We ran r²SCAN with HSE06 band edges on Cr(Mg) in MgZn3O4 (#31) (remark: further charges may be stable) and found that its transition level above valence band (+2/+1) is 1.99 eV and its transition level below conduction band (+2/+1) is 1.22 eV.